AM05 gives Ca1 O6 Si1 Te1 (P$\bar{6}$c2, hexagonal) (+4.5% uniaxial strain along [0001]) a strain energy E$_s$ of 9.789 meV/atom and an axial stress under uniaxial loading (tensile positive) of 6.016 GPa. Tersoff (force field) gives β-cristobalite SiO2 (I-42d) (+3% uniaxial strain along [100]) a strain energy E$_s$ of 3.426 meV/atom and an axial stress under uniaxial loading (tensile positive) of 2.372 GPa. DFT (LDA) predicts that Cd2 S3 Se1 Zn2 (Cmm2, orthorhombic) (+3.6% uniaxial strain along [010]) has a strain energy E$_s$ of 5.995 meV/atom and an axial stress under uniaxial loading (tensile positive) of 2.380 GPa. WC gives ordered Zn$_{0.5}$Hg$_{0.5}$Te (P3m1, trigonal) (+1.5% biaxial strain in the (11-20) plane) a strain energy E$_s$ of 3.278 meV/atom and a ⟨σ$_∥$⟩ (tension positive) of 1.037 GPa.